{"formula": "Cs2TlBiBr6", "sg": "C2/m", "xc": "r2SCAN+rVV10", "enthalpy of formation [eV per atom]": -1.4}
{"formula": "P2NBr7", "sg": "C2/m", "xc": "r2SCAN+rVV10", "calculated smallest direct gap [eV]": 1.74}
{"formula": "Li3La3Mo20S46", "sg": "Cm", "xc": "a learned potential, on a structure that the potential relaxed and DFT didn't", "MLIP-relaxed volume (no DFT relaxation) [Å^3/atom]": 18.47, "MLIP formation energy (MLIP-relaxed structure, no DFT relaxation) [eV per atom]": -1.097, "ΔE_MLIP vs. competing phases (MLIP-relaxed, not DFT-relaxed) [meV/atom]": 50}
{"formula": "Sr(IO3)2", "sg": "P3", "xc": "HSE06+D3", "calculated smallest direct gap [eV]": 5.49, "mass density [g/cm3]": 4.97, "energy relative to competing phases [meV/atom]": 54, "measured": "Sr(IO3)2 (triclinic, P-1): density 5.05 g/cm³ (single crystal)"}